CsHf6Si10Te2 in P-4m2 | DFT (r2SCAN) | enthalpy of formation -0.66 eV atom⁻¹
B2 ruthenium monosilicide | r²SCANh | enthalpy of formation -0.76 eV atom⁻¹; vs experimental value: RuSi (phase not stated): formation enthalpy = -84.098 kJ/mol
AlPt₂Si in Pmn2₁, No. 31 | DFT (r2SCAN) | enthalpy of formation -0.90 eV atom⁻¹
Mg₃NZn in Pm3̄m, No. 221 | DFT (r2SCAN) | enthalpy of formation -0.38 eV atom⁻¹
Mn2GeO6 in P-31m | DFT (r2SCAN) | enthalpy of formation -1.87 eV atom⁻¹
CrF₇Sn in P2₁/c, No. 14 | DFT (r2SCAN) | enthalpy of formation -2.81 eV atom⁻¹
BiAuO3 in Pbcm | hybrid DFT (HSE06) | enthalpy of formation -0.56 eV atom⁻¹
GeSi2C3 in Cmc21 | r²SCAN+rVV10 | enthalpy of formation -0.10 eV atom⁻¹